According to r2SCAN meta-GGA, CaLa2Pd4Sb3 (space group P-4m2, tetragonal) has a partial DOS of Ca 3d states at E_F per eV and Ca atom of 0.22, a partial DOS of La 5d states at E_F per eV and La atom of 0.52, a partial DOS of La 4f states at E_F per eV and La atom of 0.069, a partial DOS of Pd 4d states at E_F per eV and Pd atom of 0.17, a partial DOS of Sb 5s states at E_F per eV and Sb atom of 0.015 and a partial DOS of Sb 5p states at E_F per eV and Sb atom of 0.27. At the r2SCAN meta-GGA level, Ni6IrZn5 (space group Immm, orthorhombic) shows a partial DOS of Ni 3d states at E_F per eV and Ni atom of 0.76, a partial DOS of Ir 5d states at E_F per eV and Ir atom of 1.60 and a partial DOS of Zn 3d states at E_F per eV and Zn atom of 0.014.